Calculated properties

Task: estimate the r²SCAN result for the point defect N$_{\mathrm{O}}$ (site 1 of 8) in monoclinic ordered Mg$_{0.5}$Zn$_{0.5}$O [Cm] (1 in 16) (remark: doubtful: it includes the strain energy of another functional's geometry).
Answer: ΔE$_{sub}$ 5.67 eV

Q: What does PBE+D3(BJ) give for the point defect Al$_{\mathrm{Ge}}$ in orthorhombic lithium metagermanate (Li$_2$GeO$_3$) [Cmc2$_1$] (1 in 6) (remark: doubtful: it includes the strain energy of another functional's geometry)?
A: The ΔE$_{sub}$ is -0.80 eV.